DFT results

Compound	Case	Method	Remark	Result
solid Ag4(C10H17N2)4 (C10H17N2 has SMILES CC1(C)CC2CC(C)(C)[N-]C2=N1)	molecular crystal, space group Fddd, 2 formula units per primitive cell, an ordered model of a disordered crystal	rev-vdW-DF2	-	mass per unit volume 1.732 g/cm³; smallest of the lattice parameters a, b and c 11.205 angstrom; intermediate unit cell dimension 22.776 angstrom; length of the longest crystallographic axis 32.843 angstrom; frequency of the lowest optical mode at the Γ point 30 cm-1
tetragonal polymorph of HfO₂ (P42/nmc) with 6.25% of its cation sites taken by Y and 3.12% by W	fully relaxed, single Hf₂₉Y₂WO₆₄ SQS	r2SCAN+rVV10	the tetragonal cell is distorted, and is tetragonal only on average	volumetric mass density 10.197 g/cm³; ω_eff of the polar phonons 192 cm-1